First-principles data

hydroxylated α-Al2O3(1-102), with 4.1 terminal OH and 4.1 bridging OH per nm², C atom (bonded to 2 C and N) of intact adsorbed aniline, coverage 0.82 per nm² by HSE06 ΔSCF on r²SCAN+rVV10 geometries (remark: not checked against measurements) → ΔE_B(C 1s) relative to C bound to N and 2 C in aniline(g) -0.45 eV
β-Si3N4(0001) with 6.0 NH2 and 6.0 NH per nm², C atom (in C12H29N3Ta; bonded to N and 3 C) of the adsorbed product of the step N-H* + Ta(NtBu)(NEt2)3 → N-Ta(NtBu)(NEt2)2* + HNEt2, coverage 0.67 per nm² by PBEsol ΔSCF on r²SCAN+rVV10 geometries (remark: not checked against measurements; the product may have lower forms) → core-level C 1s binding-energy shift (relative to C bonded to N and 3 C in gaseous Ta(NtBu)(NEt2)3) -0.72 eV
clean (100) surface of MgO, C atom (bonded to 3 H and N; one of 8 alike) of intact adsorbed Ti(NMe2)4, coverage 0.71 per nm² by HSE06 ΔSCF on r²SCAN+rVV10 geometries (remark: not checked against measurements) → core-level C 1s binding-energy shift relative to C bonded to 3 H and N in gaseous Ti(NMe2)4, a mean over 8 such atoms -0.72 eV
am-InGaZnO₄ with a surface OH concentration of 6.9 per nm², C atom (bonded to 3 H and C; one of 6 alike) of intact adsorbed SiH2(NHtBu)2, coverage 0.43 per nm² by HSE06 ΔSCF on r²SCAN+rVV10 geometries (remark: not checked against measurements; one small patch, and a learned potential made the glass; the surface is metastable, as it has a lower form; a bond of the surface opens) → core-level C 1s binding-energy shift (relative to C bonded to 3 H and C in gaseous SiH2(NHtBu)2) -0.48 eV
Ru(0001) with 1 ML of H in fcc sites, C atom (in C8H22N2Si; bonded to 3 H and C; C-C 1.52 Å; one of 5 alike) of reacted SiH2(NHtBu)2 (turned into C8H23N2Si (with H from the slab, on Ru)), coverage 0.63 per nm² by PBEsol ΔSCF on r²SCAN+rVV10 geometries (remark: not checked against measurements; other products may be lower; the hole is probably overscreened in this small cell) → core-level C 1s binding-energy shift (relative to C bonded to 3 H and C in gaseous SiH2(NHtBu)2, after adding the adsorbate-free surface's work function) 0.12 eV
am-SiO₂ with a surface OH concentration of 4.1 per nm², C atom (in a molecule with no bond to the surface; bonded to 3 H and C; one of 6 alike) of intact adsorbed SiH2(NHtBu)2, coverage 0.69 per nm² by PBEsol ΔSCF on r²SCAN+rVV10 geometries (remark: not checked against measurements; one small patch, and a learned potential made the glass; the surface is metastable, as it has a lower form) → core-level C 1s binding-energy shift (relative to C bonded to 3 H and C in gaseous SiH2(NHtBu)2) -0.30 eV
bare Co(0001) surface, C atom (bonded to H, 2 C and Mo; C-C 1.45 to 1.46 Å, C-Mo 2.23 Å) of intact adsorbed Mo(C6H6)2, coverage 1.19 per nm² by PBEsol ΔSCF on r²SCAN+rVV10 geometries (remark: not checked against measurements; partly dissociated, with a bond stretched by over 18%) → core-level C 1s binding-energy shift (relative to C bonded to H, 2 C and Mo in gaseous Mo(C6H6)2, after adding the adsorbate-free surface's work function) -1.08 eV
clean (10-10) surface of AlN, C atom (bonded to H and 2 C; C-C 1.39 to 1.40 Å) of adsorbed HfCp(NMe2)3 (with a ligand detached from its metal), coverage 0.59 per nm² by HSE06 ΔSCF on r²SCAN+rVV10 geometries (remark: not checked against measurements; partly dissociated, with a bond stretched by over 18%; at best metastable, as a reacted form is lower) → ΔE_B(C 1s) vs. C bonded to H, 2 C and Hf in HfCp(NMe2)3(g) -0.81 eV
hydroxylated monoclinic ZrO2(-111), with 4.5 bridging OH per nm², C atom (bonded to 3 H and C) of intact adsorbed SiMe3(OEt), coverage 0.75 per nm² by r²SCAN ΔSCF on r²SCAN+rVV10 geometries (remark: not checked against measurements; a bond of the surface opens) → core-level C 1s binding-energy shift (relative to C bonded to 3 H and C in gaseous SiMe3(OEt)) -0.25 eV, initial-state part of the C 1s shift (relative to C bonded to 3 H and C in gaseous SiMe3(OEt)) 0.87 eV, final-state (screening) part of the C 1s shift (relative to C bonded to 3 H and C in gaseous SiMe3(OEt)) -1.12 eV
hydroxylated (-111) face of monoclinic-phase HfO₂ bearing 2.3 terminal and 2.3 bridging OH groups per square nanometer, C atom (in C6H14O3V; bonded to H, O and 2 C; one of 2 alike) of the adsorbed product of the step O-H* + VO(OiPr)3 → O-VO(OiPr)2* + iPrOH, coverage 0.76 per nm² by r²SCAN ΔSCF on r²SCAN+rVV10 geometries (remark: not checked against measurements; the product may have lower forms) → core-level C 1s binding-energy shift (relative to C bonded to H, O and 2 C in gaseous VO(OiPr)3) -0.74 eV, initial-state part of the C 1s shift (relative to C bonded to H, O and 2 C in gaseous VO(OiPr)3) 0.30 eV, final-state (screening) part of the C 1s shift (relative to C bonded to H, O and 2 C in gaseous VO(OiPr)3) -1.04 eV
clean (110) surface of RuAl, C atom (bonded to 3 H and N; one of 8 alike) of intact adsorbed Zr(NMe2)4, coverage 1.00 per nm² by PBEsol ΔSCF on r²SCAN+rVV10 geometries (remark: not checked against measurements) → core-level C 1s binding-energy shift (relative to C bonded to 3 H and N in gaseous Zr(NMe2)4, a mean over 8 such atoms, after adding the adsorbate-free surface's work function) -0.65 eV
bare InP(110), C atom (in C6H18HfN3; bonded to 3 H and N; one of 6 alike) of the adsorbed product of the step Hf(NMe2)4 → Hf(NMe2)3* + NMe2*, coverage 0.68 per nm² by PBEsol ΔSCF on r²SCAN+rVV10 geometries (remark: not checked against measurements; the product may have lower forms) → core-level shift of C 1s, referenced to C bonded to 3 H and N in isolated Hf(NMe2)4, mean of 8 such atoms -0.01 eV
p(2×2)-O/Ir(111) (0.25 ML, fcc hollow), C atom (in C10H28N5Ta; bonded to 3 H and N; one of 9 alike) of reacted Ta(NMe2)5 (split into C10H28N5Ta (on Ir and O) and 2 × H (on Ir)), coverage 0.98 per nm² by RPBE ΔSCF on r²SCAN+rVV10 geometries (remark: not checked against measurements; other products may be lower) → C 1s BE shift (adsorbate-free surface WF added, ref. C bonded to 3 H and N in PDMAT gas) 0.52 eV
SiO₂ on 4H-SiC(0001) and (000-1), C atom (bonded to 1 N at 1.58 Å and 3 Si at 1.90 to 2.04 Å; bonded to the added N; 1.3 Å into the 4H-SiC from the interface at the Si face (0001) of 4H-SiC) at a Si dangling bond (backed by three C) with N in place of the Si (charge 0; 1.1 Å into the 4H-SiC from the interface at the Si face (0001) of 4H-SiC) in a stack by r²SCAN ΔSCF on HSE06 geometries (remark: atoms' shifts narrowly missed their lab check; one small model of the interface) → C 1s BE shift (reference: mean peak position inside defect-free 4H-SiC) 1.48 eV
4H-SiC (P63mc), vanadium (V, which isn't a vacancy) on Si's site next to interstitial H, 4H polytype, charge +2, on the Si site with 4 C at 1.88 to 1.89 Å, atom: C with 1 H at 1.09 Å and 3 Si at 1.87 Å, 1.1 Å from the defect by r²SCAN ΔSCF (remark: such values missed their lab check; it made C-H's shift too negative) → C 1s XPS chemical shift vs. the equivalent site in the defect-free crystal 0.98 eV, ΔE_B(C 1s) relative to the perfect-crystal C site average 1.01 eV
clean Si(100)-p(2×2) surface with asymmetric dimers, C atom (bonded to H and 2 C, and to Si of the surface; one of 2 alike) of intact adsorbed aniline, coverage 0.85 per nm² by PBEsol ΔSCF on r²SCAN+rVV10 geometries (remark: not checked against measurements) → C 1s core-level shift (CLS) vs. C bonded to H and 2 C in gas-phase aniline, averaged over 2 such atoms -0.24 eV
clean (111) surface of Cu₂O, C atom (bonded to H, N and C; one of 2 alike) of intact adsorbed pyridine, coverage 0.81 per nm² by PBEsol ΔSCF on r²SCAN+rVV10 geometries (remark: not checked against measurements; another termination may be more stable; the surface is metastable, as it has a lower form; includes a rearrangement of the slab; less sure, as electrons probably drifted into a level that the hole pulls down) → ΔE_B(C 1s) vs. C bonded to H, N and C in gas-phase pyridine -0.17 eV
clean (10-10) surface of GaN, C atom (bonded to 3 H and Pt; C-Pt 2.07 Å) of intact adsorbed Pt(MeCp)Me3, coverage 1.01 per nm² by HSE06 ΔSCF on r²SCAN+rVV10 geometries (remark: not checked against measurements; partly dissociated, with a bond stretched by over 18%; at best metastable, as a reacted form is lower) → core-level C 1s binding-energy shift (relative to C bonded to 3 H and Pt in gaseous Pt(MeCp)Me3) 0.10 eV
clean Ge(100)-p(2×2) surface with asymmetric dimers, C atom (in C2H5; bonded to 2 H and C, and to Ge of the surface) of reacted GaEt3 (split into C4H10Ga (on Ge) and C2H5 (on Ge)), coverage 0.78 per nm² by r²SCAN ΔSCF on r²SCAN+rVV10 geometries (remark: not checked against measurements; other products may be lower) → C 1s CLS relative to C bonded to 2 H, C and Ga in gas-phase TEGa -0.74 eV, initial-state part of the C 1s binding-energy shift relative to C bonded to 2 H, C and Ga in gaseous triethylgallium 1.20 eV, final-state (screening) part of the C 1s shift (relative to C bonded to 2 H, C and Ga in gaseous GaEt3) -1.94 eV
clean (110) surface of InAs, C atom (in C6H14N; bonded to H, N and 2 C; one of 2 alike) of the adsorbed product of the step SiH3(NiPr2) → SiH3* + NiPr2*, coverage 0.64 per nm² by PBEsol ΔSCF on r²SCAN+rVV10 geometries (remark: not checked against measurements; the product may have lower forms) → core-level C 1s binding-energy shift (relative to C bonded to H, N and 2 C in gaseous SiH3(NiPr2)) -1.63 eV
bare TiSi₂ (001) substrate (C54 phase), C atom (in C2H6Al; bonded to 3 H and Al, and to Ti of the surface) of reacted AlHMe2 (split into C2H6Al (on Si and Ti) and H (on Si and Ti)), coverage 0.64 per nm² by PBEsol ΔSCF on r²SCAN+rVV10 geometries (remark: not checked against measurements; the thin slab distorts; the surface is metastable, as it has a lower form; other products may be lower) → core-level C 1s binding-energy shift (relative to C bonded to 3 H and Al in gaseous AlHMe2, after adding the adsorbate-free surface's work function) -1.58 eV
bare Cu(111) surface, C atom (bonded to H and 2 C, and to Cu of the surface; one of 4 alike) of intact adsorbed CpH, coverage 1.14 per nm² by r²SCAN ΔSCF on r²SCAN+rVV10 geometries (remark: not checked against measurements) → core-level C 1s binding-energy shift (relative to C bonded to H and 2 C in gaseous CpH, a mean over 4 such atoms, after adding the adsorbate-free surface's work function) -1.28 eV, initial-state part of the C 1s shift (relative to C bonded to H and 2 C in gaseous CpH, a mean over 4 such atoms, after adding the adsorbate-free surface's work function) 2.04 eV, final-state (screening) part of the C 1s shift (relative to C bonded to H and 2 C in gaseous CpH, a mean over 4 such atoms, after adding the adsorbate-free surface's work function) -3.32 eV
hydroxylated (0001) surface of wurtzite ZnO with 5.6 bridging OH groups per nm², C atom (in C2H5; bonded to 3 H and C) of reacted ZnEt2 (split into C2H5Zn (on O) and C2H5 (on Zn)), coverage 0.92 per nm² by r²SCAN ΔSCF on r²SCAN+rVV10 geometries (remark: not checked against measurements; the slab has an unscreened polarization field; other products may be lower) → C 1s chemical shift with respect to C bonded to 3 H and C in diethylzinc vapor -2.68 eV, initial-state part of the C 1s shift (relative to C bonded to 3 H and C in gaseous ZnEt2) -1.18 eV, ΔBE_fs of C 1s referenced to C bonded to 3 H and C in gaseous ZnEt2 -1.50 eV
bare Rh(111) surface, C atom (bonded to H and 2 C, and to Rh of the surface; one of 4 alike) of intact adsorbed benzotriazole, coverage 1.01 per nm² by r²SCAN ΔSCF on r²SCAN+rVV10 geometries (remark: not checked against measurements) → core-level C 1s binding-energy shift (relative to C bonded to H and 2 C in gaseous benzotriazole, a mean over 4 such atoms, after adding the adsorbate-free surface's work function) -1.14 eV, initial-state part of the C 1s shift (relative to C bonded to H and 2 C in gaseous benzotriazole, a mean over 4 such atoms, after adding the adsorbate-free surface's work function) 1.58 eV, final-state (screening) part of the C 1s shift (relative to C bonded to H and 2 C in gaseous benzotriazole, a mean over 4 such atoms, after adding the adsorbate-free surface's work function) -2.72 eV
bare W(110) surface, C atom (bonded to 2 H, C and Zn, and to W of the surface) of intact adsorbed ZnEt2, coverage 0.88 per nm² by r²SCAN ΔSCF on r²SCAN+rVV10 geometries (remark: not checked against measurements; at best metastable, as a reacted form is lower) → core-level C 1s binding-energy shift (relative to C bonded to 2 H, C and Zn in gaseous ZnEt2, after adding the adsorbate-free surface's work function) -0.81 eV, initial-state part of the C 1s shift (relative to C bonded to 2 H, C and Zn in gaseous ZnEt2, after adding the adsorbate-free surface's work function) 1.82 eV, final-state (screening) part of the C 1s shift (relative to C bonded to 2 H, C and Zn in gaseous ZnEt2, after adding the adsorbate-free surface's work function) -2.63 eV
bare Pt(111) surface, C atom (in C2H5; bonded to 2 H and C, and to Pt of the surface) of the adsorbed product of the step ZnEt2 → ZnEt* + Et*, coverage 0.94 per nm² by r²SCAN ΔSCF on r²SCAN+rVV10 geometries (remark: not checked against measurements; the program warned about the relaxation's electronic state; the product may have lower forms) → C 1s core-level shift vs. C bonded to 3 H and C in gaseous DEZ (adsorbate-free surface work function added) -1.46 eV, initial-state part of the C 1s shift (relative to C bonded to 3 H and C in gaseous ZnEt2, after adding the adsorbate-free surface's work function) 1.92 eV, final-state (screening) part of the C 1s shift (relative to C bonded to 3 H and C in gaseous ZnEt2, after adding the adsorbate-free surface's work function) -3.38 eV
am-Ta₂O₅ with a surface OH concentration of 4.7 per nm², C atom (in C8H20N2OTa; bonded to 3 H and C; C-C 1.53 Å; one of 4 alike) of the adsorbed product of the step O-Ta(NtBu)(NEt2)2* + H2O → O-Ta(NtBu)(NEt2)(OH)* + HNEt2 (earlier: Ta(NtBu)(NEt2)3 binds at O-H and loses NEt2 as HNEt2), coverage 0.79 per nm² by HSE06 ΔSCF on r²SCAN+rVV10 geometries (remark: not checked against measurements; one small patch, and a learned potential made the glass; the surface is metastable, as it has a lower form; the product may have lower forms) → core-level C 1s binding-energy shift (relative to C bonded to 3 H and C in gaseous Ta(NtBu)(NEt2)3, C-C 1.53 Å) -0.77 eV
bare (101) surface of anatase TiO₂, C atom (bonded to H and 2 C; one of 6 alike) of intact adsorbed MgCp2, coverage 0.86 per nm² by PBEsol ΔSCF on r²SCAN+rVV10 geometries (remark: not checked against measurements; partly dissociated, with a bond stretched by over 18%) → C 1s core-level shift with respect to C bound to H, 2 C and Mg in gas-phase magnesocene -1.22 eV
bare Al(111) surface, C atom (bonded to 3 H and C; one of 4 alike) of intact adsorbed Si(OEt)4, coverage 0.91 per nm² by RPBE ΔSCF on r²SCAN+rVV10 geometries (remark: not checked against measurements; the hole is probably overscreened in this small cell; a charge-transfer final state, so the main line may lie higher) → core-level C 1s binding-energy shift (relative to C bonded to 3 H and C in gaseous Si(OEt)4, after adding the adsorbate-free surface's work function) -0.10 eV